Calculated properties

Within HSE06-D3(BJ)//r²SCAN+rVV10, the reaction [C11H19O2]* + HfCp(NMe2)3 → NMe2* + [C11H19O2]Hf(C5H5)(NMe2)2 (HfCp(NMe2)3 = (cyclopentadienyl)tris(dimethylamido)hafnium) at a full inhibitor layer of 2,2,6,6-tetramethyl-3,5-heptanedione (enol) (bound by Hthd + OH* → C11H19O2* + H2O; 1.4 per nm²) on amorphous SiO₂ surface with an OH density of 4.1 nm⁻² (1.45 nm² of surface per supercell) (remark: not checked against measurements; from a constrained structure, not a true saddle; one patch of a glass that a learned potential made; the reference layer relaxed to a lower form; the slab has a lower form) is found to have a transition-state energy relative to the separated reactants of 3.50 eV and a ΔE‡ (from the adsorbed state) of 4.42 eV.